PbGe3SSe3 (space group R3m)
functional: SevenNet-0 (machine-learned potential)
remark: doubtful: it relaxed to a cell whose proportions differ from the given one's by over 8%; without LO-TO splitting
top zone-centre optical mode: 226 cm^-1

RuO4 (space group C2/c, monoclinic)
functional: HSEsol
calculated Eg (direct): 3.558 eV

Ge2BiAsTe5 (space group P3m1)
functional: HSEsol
calculated electronic band gap: 0.55 eV

NbWV2O8 (space group P2/m, monoclinic)
functional: DFT-PBE
total magnetic moment per atom: 0.34 μB/atom

MoSeTe (space group P63mc, hexagonal)
functional: GW (G0W0 from PBE)
calculated electronic band gap: 0.90 eV

Sn2ZnO3 (space group Cmm2, orthorhombic), at 3 GPa
functional: r²SCAN+D3(BJ)
average volume per atom: 15.6 Å³/atom

KCrAs2S7 (space group C2, monoclinic), +0.8% biaxial strain in the (001) plane
functional: SevenNet-0 (machine-learned potential)
energy relative to the unstrained structure: 0.465 meV atom⁻¹
average in-plane stress (tensile positive): 0.342 GPa

W3Co8Al (space group R3m, rhombohedral), on the lattice of Nb3Co8Al
functional: DFT-PBE
mean nearest-neighbor separation: 2.480 Å
avg. NN distance at the W site (16 neighbors): 2.802 Å

CuZnO2 (space group C2/m, monoclinic)
functional: DFT-PBEsol
density of states N(E) averaged over approximately EF ± 0.2 eV: 0.559 states/eV per atom

Ni2In-type Mg2Sn
functional: revTPSS
remark: doubtful
density of states N(E) averaged over approximately EF ± 0.2 eV: 0.347 states/eV per atom

Nb2Se5 (space group Pmmn, orthorhombic)
functional: DFT-HSE06
calculated electronic band gap: 0.00 eV

CSi5N8 (space group I-4), -1.5% uniaxial strain along [001]
functional: GFN1-xTB (tight binding)
hole eff. mass (directional harmonic avg.): 2.377 m_0
energy relative to the unstrained structure: 1.571 meV atom⁻¹
uniaxial stress σ (positive in tension): -3.579 GPa

HfZr2S6, two-dimensional structure, +0.75% uniaxial strain in its plane, at right angles to a shortest lattice vector
functional: DFT-PBE
E_vac − E_VBM: 6.33 eV

ordered Sn0.75Ge0.25O2 (space group Cmmm, orthorhombic), +2% uniaxial strain along [010]
functional: DFT-PBEsol
hole eff. mass (directional harmonic avg.): 1.440 m_0
energy relative to the unstrained structure: 4.575 meV atom⁻¹
uniaxial stress σ (positive in tension): 6.676 GPa

RuNi2Sn (space group Fm-3m, cubic)
functional: DFT-PBEsol
remark: doubtful: it includes the strain energy of another functional's geometry
enthalpy of formation: 0.13 eV/atom

ordered In0.75Ga0.25As0.75Sb0.25 (space group Amm2, orthorhombic)
functional: r²SCAN+D3(BJ)-ATM
remark: without LO-TO splitting
top zone-centre optical mode: 220 cm^-1

GaAl2N3 (space group P3m1, trigonal), -0.75% biaxial strain in the (10-10) plane
functional: DFT-PBEsol
electron effective mass: 0.38 m_0

RuFe (space group Cm, monoclinic), -1% biaxial strain in the (001) plane
functional: MACE-MPA-0 (machine-learned potential)
energy relative to the unstrained structure: 2.212 meV atom⁻¹
average in-plane stress (tensile positive): -2.890 GPa

zinc-blende CdTe, +1% uniaxial strain along [001]
functional: DFT-HSE06
calculated electronic band gap: 1.14 eV
experiment: unstrained CdTe (F-43m): band gap 1.45 eV (bulk)

YInF6 (space group P4/mmm, tetragonal)
functional: DFT-r2SCAN
enthalpy of formation: -3.57 eV/atom

As, two-dimensional structure, +1% biaxial strain in its plane
functional: MS2
remark: doubtful: it relaxed to a cell whose proportions differ from the given one's by over 8%
CBM depth below vacuum: 3.68 eV

HfPt3SSe7 (space group Pm, monoclinic)
functional: PBE+D3(BJ)
avg. NN distance at the Hf site (6 neighbors): 2.667 Å

Föppl-structure LiO
functional: DFT-PBEsol
static k value: 9.0

V12AlSn3 (space group Pmmm), at 20 GPa
functional: DFT-r2SCAN
lattice parameter a: 4.766 Å
lattice constant b: 4.773 Å
c lattice constant: 9.428 Å
theoretical density: 7.700 g cm⁻³
mean nearest-neighbor separation: 2.401 Å
minimum first-shell coordination distance d_min of V: 2.204 Å

delafossite ScCuO2 (space group R-3m, rhombohedral), -1.2% uniaxial strain along [0001]
functional: DFT-PBE
remark: doubtful
uniaxial stress σ (positive in tension): -3.467 GPa

AlSn (space group P-6m2, hexagonal), -4.5% uniaxial strain along [0001], other dimensions held
functional: PET-OMAD-S (machine-learned potential)
energy relative to the unstrained structure: 20.94 meV atom⁻¹
uniaxial stress σ (positive in tension): -6.493 GPa

ZnZrI6 (space group R3, rhombohedral)
functional: PBE+D3(BJ)
electron effective mass: 0.64 m_0

ordered In0.5Ga0.5Se0.5Te0.5 (space group Fmmm, orthorhombic), +2.25% biaxial strain in the (001) plane
functional: PET-MAD-S 1.6 (machine-learned potential)
energy relative to the unstrained structure: 4.325 meV atom⁻¹
average in-plane stress (tensile positive): 1.031 GPa

LiOH (space group P4/nmm, tetragonal)
functional: PBE+D3(BJ)
enthalpy of formation: -1.61 eV/atom
experiment: formation enthalpy -484.9 kJ/mol (tetragonal, 298 K)

CdHg3Te4 (space group P-43m)
functional: DFT-PBEsol
enthalpy of formation: -0.20 eV/atom

CdZn2S2Te (space group Imm2, orthorhombic), on the lattice of MgZn2S2Te
functional: DFT-PBEsol
electron effective mass: 0.10 m_0

orthorhombic NbPO5 (space group Pnma, orthorhombic), +2% uniaxial strain along [100]
functional: DFT-PBEsol
remark: doubtful
hole eff. mass (directional harmonic avg.): 1.866 m_0